Calculated properties

a-InGaZnO₄ (cooling rate 3 K/ps), O atom (bonded to 2 In and 2 Zn; 3.99 Å from the defect) at an O vacancy holding one H (charge -1; as H on metal; the missing O was bonded to 2 Ga and 2 Zn; nearest metals Ga at 1.6 Å, Zn at 1.7 Å, Zn at 2.0 Å, Ga at 2.5 Å and Zn at 3.4 Å)
functional: r²SCAN
remark: such values missed their lab check; a learned potential made the glass; it may ionize in a larger cell; metals trap two of the electrons, and in HSE06 such forms are almost never as stable as charge +1
¹⁷O quadrupolar coupling constant C_Q: -1.69 MHz
EFG asymmetry parameter η: 0.64

ordered In₀.₂₅Al₀.₇₅P [P-43m], Si substitutional on Al, alloy with an ordered atomic arrangement
functional: HSE06
remark: this method missed its lab check
maximum stable charge state: 1 e
minimum stable charge q_min: 0.00 e

gaseous Ru(CO)2(tBu-dad), name: dicarbonyl(1,4-di-tert-butyl-1,4-diazabutadiene)ruthenium
functional: B2GP-PLYP-D3(BJ)//ωB97X-D3(BJ)
remark: not checked against measurements
anion vertical detachment energy: 2.26 eV

amorphous In-Ga-Zn oxide (In:Ga:Zn = 3:1:2), Ga atom (with a share of the trapped electrons; neighbours O at 1.87, 1.97 and 2.01 Å; nearest metal Zn at 2.47 Å; 4.79 Å from the defect) at interstitial H (charge -1; as a hydroxyl; nearest metals Ga at 2.3 Å, Zn at 2.6 Å, In at 2.7 Å, Ga at 2.8 Å and In at 2.8 Å)
functional: HSE06 on r2SCAN geometries
remark: such values missed their lab check; a learned potential made the glass; it may ionize in a larger cell; metals trap two of the electrons, and in HSE06 such forms are almost never as stable as charge +1
C_Q(⁷¹Ga): -29.1 MHz
EFG asymmetry parameter η: 0.39

silicon-rich hydrogenated amorphous silicon nitride (SiN:H) with 13% H (modelled as Si52N56H16), one N2 molecule
functional: transition-state theory on rev-vdW-DF2 on r2SCAN+rVV10 geometries
remark: not checked against measurements; the glass is a bond-switching model; for the intact gas, which may also react with the glass; may be too low, as a cell with no path isn't counted; uncertain by an order of magnitude or more; a real film may be far more permeable; in some cells the gas reacts beyond the saddle, or the gas is partly an ion, which semilocal DFT favours
common logarithm of the infinite-dilution permeability in mol m⁻¹ s⁻¹ Pa⁻¹ at T = 25 °C (median of 3 supercells): -85.0
common logarithm of the infinite-dilution permeability in mol m⁻¹ s⁻¹ Pa⁻¹ at T = 200 °C (median of 3 supercells): -59.3
common logarithm of the infinite-dilution permeability in mol m⁻¹ s⁻¹ Pa⁻¹ at T = 400 °C (median of 3 supercells): -46.3

2H-WSe2 [P63/mmc], P on Se's site next to a vacancy of Se, 2H polytype, at the measured lattice, charge -1, C1 symmetry, atom: the defect's P, with 3 W as neighbours
functional: r²SCAN
Einstein wavenumber ν̃_E in the stiffest direction with the remaining atoms held fixed: 360 1/cm
middle principal Einstein frequency of the atom with the rest of the lattice held fixed: 337 1/cm
Einstein wavenumber along the softest principal axis (all other atoms fixed): 302 1/cm

β-Si₃N₄(10-10) with 4.5 NH₂ per nm² and 4.5 NH per nm², after exchanging 3.0 NH₂ per nm² for F, 1.32 nm² surface cell
functional: HSE06//r2SCAN+rVV10
vacuum-referenced VBM of the slab's upper half: -6.24 eV
CBM of the slab's upper half vs. vacuum: -0.93 eV

otherwise uncovered (110) surface of GaP, reaction In(CH3)2* → InCH3* + CH3* (decomposition of an adsorbed fragment; the group's CH3 moves to a surface Ga atom that is three or more bonds from its site, and its In atom bonds to a surface Ga atom that is three or more bonds from its site) at two bonded surface atoms (Ga-CH3 and P-In(CH3)2), 1.25 nm² surface cell
functional: transition-state theory on HSE06-D3(BJ)//r2SCAN+rVV10
remark: r2SCAN+rVV10 missed its lab check on barriers
log10 of the rate coefficient for crossing the barrier, in s⁻¹, at 400 °C: 8.1
log10 of the rate coefficient for crossing the barrier, in s⁻¹, at 550 °C: 8.8
log10 of the rate coefficient for crossing the barrier, in s⁻¹, at 700 °C: 9.3

reaction Si2H6* → SiH3SiH2* + H* on Si-terminated IrSi(011) (axes b < a < c) precovered with 4.4 PF3 per nm², surface cell area 1.57 nm²
functional: rev-vdW-DF2
remark: the saddle has no imaginary mode on a rigid slab
dTS(Si-H), breaking bond: 1.60 angstrom
net atomic Bader charges summed over the adsorbate in the transition state: 0.18 e
ZPE correction to the forward barrier: 0.00 eV

Hf₀.₅Zr₀.₅O₂ (orthorhombic) between TiN(111) contacts, Ti atom (bonded to 3 N at 2.04 to 2.10 Å and 2 O at 2.12 to 2.19 Å; 3.8 Å from the defect's centre; in the electrode's outer plane that the polarization points towards) at Cl on O's site (1.6 Å into the orthorhombic Hf0.5Zr0.5O2 from the electrode's outer plane that the polarization points towards) in a stack
functional: LAK ΔSCF on r2SCAN geometries
remark: atoms' shifts narrowly missed their lab check; one small model of the interface; includes a wider rearrangement of the stack; atoms move off their sites; the stack's own moments are left out
Ti 2p CLS vs. the same atom with the defect absent: -0.19 eV

scission of the Si-N bond of Si(NHSiH₃)(OH)₂-NHSiH₃ (a Si3N4 model cluster) by H₂PO₄⁻ in aqueous solution, with 3 extra explicit water molecules and 1 M etchant, via an associative route
functional: ωB97M-V/C-PCM//B3LYP-D4
remark: this method missed its lab check; the change with temperature is unreliable; ωB97M-V's Si-N barriers are far below those from measured etch rates
log10 k (Eyring, per bond, k in s⁻¹, 80 °C, 1 M etchant): 2.6
log10 k (Eyring, per bond, k in s⁻¹, 160 °C, 1 M etchant): 2.4

gas-phase reaction Hf(MeCp)2(CH3)2 + Si(O)(OSiH3)2 → Hf(OSi(OSiH3)2(cyclo[C(CH3)CHCHCHCH]))(MeCp)(CH3)2, second reactant: a molecular model of a silanone, which is an Si=O; surface modeled: silica
functional: transition-state theory with Eckart tunneling on PBE0-D3(BJ)//ωB97X-D3(BJ)
remark: not checked against measurements; a lower saddle may exist
log₁₀[k∞(100 °C)/(cm³ molec⁻¹ s⁻¹)]: -21.3
log₁₀[k∞(200 °C)/(cm³ molec⁻¹ s⁻¹)]: -20.6
log₁₀[k∞(300 °C)/(cm³ molec⁻¹ s⁻¹)]: -20.1
log₁₀[k∞(400 °C)/(cm³ molec⁻¹ s⁻¹)]: -19.7